Calculations on Cl_O in low-density a-InGaZnO<sub>4</sub> (4.75 g/cm³) (at an O site originally bonded to Zn at 1.95 Å, Zn at 2.00 Å, Zn at 2.05 Å, In at 2.06 Å) with DD-PBE0 (remark: a learned potential made the glass; not checked against measurements; one site in one model; includes a lasting rearrangement of the glass) yield a transition level below conduction band (+1/-1) of 0.42 eV.